{"formula": "Ti2Ru4PtAl3", "sg": "R3m, No. 160", "xc": "GGA-PBEsol", "computed E_gap [eV]": 0.00}
{"formula": "CdMgSSe", "sg": "Pmm2, No. 25", "xc": "GGA-PBE", "hole effective mass (harmonic mean over directions) [m0]": 0.414}
{"formula": "ordered Na0.5Li0.5S", "sg": "P3m1, No. 156", "case": "+1.5% (0001) biaxial strain, out-of-plane dimension fixed", "xc": "TASK", "remark": "doubtful", "hole effective mass (harmonic mean over directions) [m0]": 1.376}
{"formula": "rutile FeF2", "sg": "P42/mnm", "xc": "HSE", "net magnetization [μB per atom]": 0.00, "experimental value": "FeF2 (amorphous): saturation moment per atom = 1.3 μB (film, approximate; saturated at high field, below 21 K, magnetization)"}
{"formula": "ReMoO6", "sg": "P4mm", "xc": "GGA-PBE", "volume [Å^3/atom]": 13.8}
{"formula": "MnFePt6", "sg": "I4/mmm, No. 139", "xc": "MACE-MPA-0 (machine-learned potential)", "ΔEf [eV atom⁻¹]": -0.29}
{"formula": "WSn2", "sg": "P6422, No. 181", "xc": "GGA-PBE", "calculated density [g/cm^3]": 11.76, "mean NN distance [Å]": 2.919, "length of lattice vector a [Å]": 5.237, "unit-cell edge length c [Å]": 7.512, "mean distance d_avg of the 10 nearest atoms from the Sn site [Å]": 2.985}
{"formula": "SnMoS4", "sg": "Cm, No. 8", "case": "under uniaxial strain of +0.8% in the [010] direction", "xc": "PBE+D3(BJ)", "longest Mo bond length in the first coordination shell [Å]": 2.455, "strain averaged over the two transverse directions [%]": -0.181}